First-principles data

With HSE06, we obtain for a C vacancy with added 4 H near the interface of SiO2 on the polar faces of 4H-SiC (distance from interface 1 3.8 Å, within 4H-SiC, (0001) Si-face in contact with SiO2) (remark: one site in one model; one charge is only metastable; this method missed its lab check) a transition level above valence band of 4H-SiC (+1/0) of -0.30 eV.